Calculated properties

GFN1-xTB (tight binding) run on monoclinic HfGeSi₄N₈ in Pm finished: lowest zone-center optical phonon frequency (negative if imaginary) = 53.37 1/cm
DFT (PBE) run on monoclinic Hg₂ZnTe₃ in C2, -0.5% uniaxial strain along [100] finished: lowest zone-center optical phonon frequency (negative if imaginary) = 23.10 1/cm
DFT (PBEsol) run on rhombohedral GaAl₄As₅ in R3m finished: lowest zone-center optical phonon frequency (negative if imaginary) = 46.64 1/cm
DFT (PBEsol) run on monoclinic Pb₃ZrTi₂O₉ in Pm finished: lowest zone-center optical phonon frequency (negative if imaginary) = 46.07 1/cm